Computed values

gaseous SiH3SiH⁻, doublet, anion of: silylsilylene / ωB97X-D3(BJ) / zero-point energy 0.819 eV / lowest harmonic wavenumber 198 cm-1 / highest harmonic wavenumber 2098 cm-1
tricarbonyl(1,3-cyclohexadiene)ruthenium adsorbed on dried amorphous SiO2, with strained, exposed Si and 1.4 free OH per nm², undissociated, 0.69 molecules/nm² / r2SCAN+rVV10 (remark: one small patch, and a learned potential made the glass; the surface is metastable, as it has a lower form) / net Bader charge on the adsorbate 0.01 e / vacuum level shift on adsorption -0.09 eV